[r2SCAN+rVV10] monoclinic (P21/c) Hf0.5Zr0.5O2 with Ba on 3.12% of the cation sites and compensating vacancies on 1.56% of the O sites, clamped to the polar phase's (001) plane at 0% biaxial strain, in its own lowest orientation, one quasi-random Zr16Hf15BaO63 cell (remark: not checked against measurements): calculated VBM–CBM gap (counting any defect levels) = 4.31 eV
[HSE06 on r2SCAN+rVV10 geometries] bilayer van der Waals heterostructure of MgCl2 on PtSe2 in the antiparallel AbC BaC configuration, registry given bottom first, anions in caps, strained to a shared lattice constant a (remark: not checked against measurements): calculated VBM–CBM gap = 1.90 eV
[HSE06 on r2SCAN+rVV10 geometries] vacancy-compensated Ba-doped HfO2 in the antipolar Pbca structure, 6.25% Ba on cation sites, 3.12% V_O on O sites, epitaxially strained to the (001) plane of the polar phase at +2% biaxial strain, in its own lowest-energy orientation, single Hf30Ba2O62 SQS (remark: not checked against measurements): calculated VBM–CBM gap (counting any defect levels) = 5.75 eV
[HSE06 on r2SCAN+rVV10 geometries] polar orthorhombic (Pca21) HfO2 with Si on 3.12% of the cation sites and Ce on 3.12% of the cation sites, stress-free, one quasi-random Hf30SiCeO64 cell, uniform polarization reversal with the polar and spacer layers swapping roles (remark: another path to the same state is lower): calculated VBM–CBM gap (at the transition state) = 4.30 eV
[hybrid DFT (HSE06)] polar orthorhombic (Pca21) Hf0.25Zr0.75O2 with Gd on 6.25% of the cation sites and compensating vacancies on 1.56% of the O sites, stress-free, one quasi-random Zr23Hf7Gd2O63 cell (remark: not checked against measurements; 4f levels left out): calculated VBM–CBM gap (counting any defect levels) = 4.95 eV
[HSE06 on r2SCAN+rVV10 geometries] B-Lu co-doped wurtzite AlN with 4.17% B and 4.17% Lu on the cation sites, no applied stress, one SQS realization with cell contents Al44B2Lu2N48 (remark: this method missed its lab check): calculated VBM–CBM gap (counting any defect levels) = 5.48 eV
[DFT (LDA)] (Mg, Nb) co-doped monoclinic ZrO2 (P21/c) with 6.25% Mg and 12.5% Nb on the cation sites, no applied stress, one SQS realization with cell contents Zr26Nb4Mg2O64 (remark: not checked against measurements): calculated VBM–CBM gap (counting any defect levels) = 3.08 eV
[DFT (r2SCAN)] tetragonal (P42/nmc) ZrO2 with Sr on 3.12% of the cation sites and Nb on 6.25% of the cation sites, stress-free, one quasi-random Zr29Nb2SrO64 cell (remark: not checked against measurements): calculated VBM–CBM gap (counting any defect levels) = 3.83 eV
[HSE06 on r2SCAN+rVV10 geometries] antipolar orthorhombic (Pbca) HfO2 with uncompensated vacancies on 1.56% of the O sites, clamped to the polar phase's (001) plane at 0% biaxial strain, in its own lowest orientation, Hf32O63 cell (remark: not checked against measurements): calculated VBM–CBM gap (counting any defect levels) = 2.77 eV
[HSE06 on r2SCAN+rVV10 geometries] polar orthorhombic (Pca21) HfO2 with La on 12.5% of the cation sites and compensating vacancies on 3.12% of the O sites, with the dopants filling adjacent cation planes in turn, normal to the polar phase's b axis, lowest unconstrained ferroelectric switching pathway identified for 32 f.u., Hf28La4O62 supercell, zero external stress: calculated VBM–CBM gap (at the transition state) = 5.21 eV
[HSE06 on r2SCAN+rVV10 geometries] polar orthorhombic (Pca21) HfO2 with Y on 6.25% of the cation sites and compensating vacancies on 1.56% of the O sites, (001) film at 0% biaxial strain, one quasi-random Hf30Y2O63 cell, uniform polarization reversal through the tetragonal structure (remark: the tetragonal structure is no minimum here, so the path may pass by others): calculated VBM–CBM gap (at the transition state) = 5.40 eV
[HSE06 on r2SCAN+rVV10 geometries] ferroelectric orthorhombic (Pca2_1) ZrO2 with 1.56% uncompensated oxygen vacancies (per O site), (001) film strained 0% biaxially, Zr32O63 model cell, uniform switching in which each polar layer turns spacer and each spacer turns polar: calculated VBM–CBM gap (at the transition state) = 2.27 eV